Simulation summary

| crystal | symmetry | theory | ΔHf [eV/atom] |
|---|---|---|---|
| GaKCs3I5 | P1, triclinic | PBEsol | -1.41 |
| Cs2InSb | Amm2 | HSE06 | -0.39 |